Calculated properties

r2SCAN run on ZrTi2PdNi3P4 (space group Pm, monoclinic), +3% (001) biaxial strain finished: lattice constant a = 6.368 Å, length of lattice vector b = 3.750 Å, c lattice constant = 6.781 Å, mass per unit volume = 6.088 g/cm3, mean nearest-neighbour (NN) spacing = 2.349 Å, d_min(Zr–first shell) = 2.631 Å
r2SCAN0 run on C10H8BCl2N2 (space group P-1, triclinic), at 4 gigapascals finished: calculated minimum direct energy gap = 1.171 eV
PET-OMat-S (machine-learned potential) run on MnPbTeO6 (space group P312, trigonal) (remark: not the ground state) finished: C44 = 38.24 GPa, Voigt-Reuss-Hill Poisson ratio ν_VRH = 0.299, speed of sound (longitudinal, polycrystalline) = 5.053 km/s, polycrystalline shear wave velocity = 2.707 km/s, Debye temperature from elastic constants = 372.1 K
MACE-MPA-0 (machine-learned potential) run on PbTe2 (space group I4/mcm, tetragonal) finished: ΔHf = -0.21 eV/atom
SCAN run on Nb5TaC3N3 (space group P3m1, trigonal) finished: DOS within ~0.4 eV of EF = 0.494 states/eV per atom
r2SCAN run on PbSiP2 (space group I-42d) finished: mass per unit volume = 5.449 g/cm3, mean nearest-neighbour (NN) spacing = 2.426 Å, lattice constant a = 6.690 Å, c lattice constant = 8.095 Å, Pb-site bond length averaged over the 4 nearest neighbours = 2.977 Å
PBEsol run on Cd2HgS2Te (space group Cm), at 2 GPa finished: average volume per atom = 26.8 Å3/atom
DD-r2SCANH run on C8H28F6N2O4V2 (space group P-1), at 1 GPa finished: calculated band gap = 8.22 eV